Simulation summary

Task: estimate the r2SCAN+rVV10 result for ThCaTe2 in P4/mmm.
Answer: G 28 GPa and modulus of elasticity 74 GPa

Task: estimate the r²SCAN result for CaBa2H6 in Fm-3m.
Answer: G 16 GPa and modulus of elasticity 40 GPa

Q: What does r²SCAN give for CuLaO2 in P6_3/mmc?
A: The G is 27 GPa and the modulus of elasticity is 74 GPa.

Task: estimate the r²SCAN result for Lu3As5O12 in R3.
Answer: G 44 GPa and modulus of elasticity 109 GPa

Q: What does r²SCAN give for NaAgBeSiS4 in I-4?
A: The G is 19 GPa and the modulus of elasticity is 53 GPa.

Task: estimate the r²SCAN result for Na3Cd2SbO6 in C2/c.
Answer: G 49 GPa and modulus of elasticity 126 GPa

Task: estimate the r²SCAN result for Sr3Ge2As4 in C2/c.
Answer: G 32 GPa and modulus of elasticity 77 GPa

Task: estimate the r²SCAN result for Ba2Cu3Si in P6/mmm.
Answer: G 16 GPa and modulus of elasticity 44 GPa

Task: estimate the r²SCAN result for Al2Be3Hg3Cu3BTe12 in I-4.
Answer: G 26 GPa and modulus of elasticity 66 GPa

Task: estimate the r²SCAN result for WMgN2 in R3m.
Answer: G 204 GPa and modulus of elasticity 491 GPa

Task: estimate the GGA-PBEsol result for NbSbO5 in Cc.
Answer: G 73 GPa and modulus of elasticity 184 GPa

Task: estimate the r2SCAN+U result for CoAlO3 in R-3.
Answer: G 161 GPa and modulus of elasticity 401 GPa